* V8W (I4/mmm): PBEsol+DMFT calculated E_gap 0.00 eV